## Ti2W2CN in Imm2
DFT-PBEsol results
remark: without LO-TO splitting
ω_max(Γ): 710 cm⁻¹

## Mg2Si2PSb3 in C2
r2SCAN+rVV10 results
electron effective mass: 0.30 mₑ

## ZrNb2Pd3Zn6 in Imm2
DFT (r2SCAN) results
remark: without LO-TO splitting
ω_max(Γ): 232 cm⁻¹

## Cs2CaI2Cl2 in I4/mmm
DFT-PBEsol results
ΔHf: -1.96 eV/atom